First-principles data

[vdW-DF] Cd3ZnS3Te (R3m): me* = 0.10 m0
[vdW-DF-cx] Hf2 S4 Se2 Ti1 (P-3m1) (remark: doubtful: the gap is so narrow that the bands may be inverted): me* = 1.03 m0
[PBEsol+U] Be1 Hg1 S2 (Cm): me* = 0.18 m0
[r2SCAN+D3(BJ)] La6 Mo1 O12 (R-3) (remark: doubtful): me* = 5.52 m0
[LMBJ] Cl6 K1 Mg1 Sb1 (P312) (remark: doubtful): me* = 2.86 m0
[GLLB-SC] C1 Ca2 I2 N2 (C2/m): me* = 0.50 m0
[HSE] K1 La1 Se2 (P63/mmc): me* = 0.61 m0
[HSE] Al3 As2 Sb1 (Pmn21): me* = 0.32 m0
[GGA-PBEsol] RbNa4AuP2 (R-3m): me* = 0.54 m0
[r²SCAN] Cs4 F5 In1 (I4): me* = 0.95 m0
[r2SCAN+rVV10] Lu1 Nb1 O4 (Cmc21): me* = 1.48 m0
[r²SCAN] Lu1 O4 Sb1 (C2/c): me* = 0.36 m0